Simulation summary

ordered Mg0.5Zn0.5Se (space group P-4m2), chromium on the magnesium site (CrMg), ordered alloy by r2SCAN+rVV10 → shortest Cr–Se separation, defect charge -1 2.55 angstrom, displacement of Cr from the lattice site in charge state -1 0.06 angstrom